Calculated properties

baddeleyite-type ScOF | DFT-HSE06 | calculated E<sub>gap</sub> 6.38 eV
YPdAs, (100) film, about 14 Å thick (on the ordered crystal's own axes), with Sc for the outermost Y | DFT-r2SCAN | calculated E<sub>gap</sub> 0.00 eV
BaYZn2Ge2 (P-3m1), (11-20) surface, 8.5 Å film | DFT-r2SCAN | calculated E<sub>gap</sub> 0.00 eV
Ge2 P2 Pd1 Si1 (P1) | HISS (remark: doubtful) | calculated E<sub>gap</sub> 0.26 eV
Al3 As1 Sb2 (100) (I-4m2), d<sub>slab</sub> = 10.6 Å | r2SCAN+rVV10 | calculated E<sub>gap</sub> 0.75 eV
lanthanum indium germanide (La<sub>3</sub>InGe) (Fmmm), (110) facet, d<sub>slab</sub> = 11.6 Å | DFT-HSE06 | calculated E<sub>gap</sub> 0.00 eV
palladium nickel phosphide (PdNi<sub>2</sub>P), thin (010)-oriented layer, roughly 8 angstroms thick, using the ordered phase's crystallographic axes, outermost palladium atoms replaced by platinum | DFT-HSE06 | calculated E<sub>gap</sub> 0.00 eV
Ba2IrAuGe (P4/nmm) | HSE12s | calculated E<sub>gap</sub> 0.00 eV